HSE06 run on O vacancy with added H near the interface of orthorhombic HfO₂(100) on amorphous SiO₂, orthorhombic HfO₂ side, distance to interface 1 = 0.7 Å (remark: one site in one model; this method missed its lab check) finished: thermodynamic transition level (+1/-1) with respect to the valence band maximum of orthorhombic HfO₂ = 5.55 eV